PBE+U run on TlNiF6 [P-1] finished: density = 5.52 g/cm^3
r²SCAN+U+rVV10 run on FrRaCrF₅ [I4/mmm] finished: density = 6.46 g/cm^3, energy above the convex hull of competing phases = 81 meV per atom
r²SCAN run on Bi₂S₁₁ [Pmn2₁], spin polarisation off finished: density = 2.74 g/cm^3, cohesive energy = 2.95 eV/atom
r²SCAN run on Ba₂Mn₂CP₂ [C2/m] finished: density = 4.57 g/cm^3, energy above the convex hull of competing phases = 73 meV per atom, cohesive energy = 4.33 eV/atom, total density of states (TDOS) at E_F = 0.19 per eV per atom
r²SCAN+rVV10 run on RhSCl [P6₃mc] finished: density = 4.96 g/cm^3, energy above the convex hull of competing phases = -14 meV per atom, cohesive energy = 4.19 eV/atom
r²SCAN run on VW₂Be₃ [P6₃/mmc] finished: density = 10.66 g/cm^3, energy above the convex hull of competing phases = 217 meV per atom, cohesive energy = 5.37 eV/atom, total density of states (TDOS) at E_F = 0.47 per eV per atom
r²SCAN run on Mn₃Fe₃BP₂ [P6̄2m] finished: density = 6.87 g/cm^3, cohesive energy = 4.52 eV/atom, total density of states (TDOS) at E_F = 0.288 per eV per atom
r²SCAN run on β-Cu(HCO₂)₂ finished: density = 2.56 g/cm^3, energy above the convex hull of competing phases = 160 meV per atom, cohesive energy = 4.78 eV/atom
r²SCAN run on Mg(O2)2 [I41/a] finished: density = 1.55 g/cm^3, energy above the convex hull of competing phases = 425 meV per atom, cohesive energy = 3.40 eV/atom
r²SCAN run on EuZr₂NbN₄ [P6₃/mmc] finished: density = 8.00 g/cm^3, energy above the convex hull of competing phases = 51 meV per atom, cohesive energy = 6.53 eV/atom, total density of states (TDOS) at E_F = 0.29 per eV per atom
r²SCAN run on Lu₆Co₂Ga [Immm] finished: density = 10.35 g/cm^3, energy above the convex hull of competing phases = 0 meV per atom, cohesive energy = 4.51 eV/atom, total density of states (TDOS) at E_F = 0.73 per eV per atom
r²SCAN+rVV10 run on CrOF₂ [Cc] finished: density = 4.17 g/cm^3, energy above the convex hull of competing phases = 71 meV per atom, cohesive energy = 4.68 eV/atom
r²SCAN+U run on CoVCl₆ [C2] finished: density = 2.76 g/cm^3, energy above the convex hull of competing phases = 22 meV per atom
r²SCAN run on Cs₅CoCl₆F₂ [P4/mmm] finished: density = 3.96 g/cm^3, energy above the convex hull of competing phases = 63 meV per atom, cohesive energy = 3.34 eV/atom
r²SCAN run on ScNpF₈ [P422] finished: density = 6.15 g/cm^3, energy above the convex hull of competing phases = 87 meV per atom, cohesive energy = 5.31 eV/atom
GGA-PBE run on DyRh2Si [Cmcm] finished: density = 9.26 g/cm^3, energy above the convex hull of competing phases = -11 meV per atom, total density of states (TDOS) at E_F = 0.44 per eV per atom